Simulation summary

Crystal & Case & Functional & Remark & Result \\
\hline
bare bixbyite In2O3(111) & N atom (in C2H6N; bonded to 2 C, and to 2 In of the surface) of the adsorbed product of the step SiMe3(NMe2) → SiMe3* + NMe2*, coverage 0.56 per nm² & r2SCAN+rVV10 & the product may have lower forms & length of the shortest nitrogen–carbon bond 1.46 Å; longest N–C bond 1.47 Å; minimum N–In bond distance to the substrate 2.35 Å; d$_{max}$(N–In_surf) 2.36 Å; height above the topmost non-hydrogen atom of the adsorbate-free surface 0.7 Å \\
gaseous NClBr2 & name: dibromochloroamine & ωB97M-V//ωB97X-D3(BJ) & - & energy change on structural relaxation of the cation after vertical ionization -0.75 eV; energy change on structural relaxation of the anion after vertical electron attachment -1.03 eV \\
defect complex of an oxygen vacancy and an added fluorine atom near the a-SiO$_2$/a-InGaZnO$_4$ heterointerface & 6.3 Å into the amorphous InGaZnO4 from interface 2 & r2SCAN & one site in one model; an unsure charge correction; a lower structure may be missing; not checked against measurements & fluorine binding energy (positive when bound, relative to the free atom) for E$_F$ at the top of the valence band of amorphous InGaZnO$_4$ 3.49 eV; binding energy with respect to atomic F (positive = exothermic binding) at E$_F$ = E$_V$ + E$_g$/2 of amorphous InGaZnO$_4$ 4.24 eV; binding energy of F relative to a free F atom (positive if bound), Fermi level at the CBM of amorphous InGaZnO$_4$ 5.00 eV \\
adlayer of Me-amd on Al-terminated RuAl(100) & 1.07 nm² cell, Me-amd: N,N'-dimethylacetamidinate & optB88-vdW//rev-vdW-DF2 & not checked against measurements & integral formation energy per adsorbate at 0.9 nm⁻² coverage, vs. CH$_4$(g), NH$_3$(g) and H$_2$(g) 1.89 eV; integral formation energy per adsorbate at 1.9 nm⁻² coverage, vs. CH$_4$(g), NH$_3$(g) and H$_2$(g) 1.84 eV; integral formation energy per adsorbate at 2.8 nm⁻² coverage, vs. CH$_4$(g), NH$_3$(g) and H$_2$(g) 1.86 eV; integral formation energy per adsorbate at 3.7 nm⁻² coverage, vs. CH$_4$(g), NH$_3$(g) and H$_2$(g) 2.15 eV \\